{"compound": "AgAl6Ga5", "space_group": "C2/m", "method": "r²SCAN", "mean Bader charge (Ag) [e]": -0.71, "mean Bader charge (Ga) [e]": -0.46, "mean Bader charge (Al) [e]": 0.51}
{"compound": "Cs6Fe2O5", "space_group": "C2/m", "method": "r²SCAN+U+rVV10", "elastic constant (C46) [GPa]": 7.4}
{"compound": "CaGe2Zn", "space_group": "P2_1/m", "method": "r²SCAN", "colour CIELAB (L*)": 74, "colour CIELAB (a*)": 1, "colour CIELAB (b*)": -1, "colour CIELAB (C*)": 2}
{"compound": "La3PdPt2", "space_group": "R-3c", "method": "r²SCAN", "interband ε2 (0.5 eV)": 29, "interband ε2 (0.75 eV)": 34, "interband ε2 (1 eV)": 29, "interband ε2 (1.25 eV)": 25, "interband ε2 (1.5 eV)": 19, "interband ε2 (2 eV)": 10}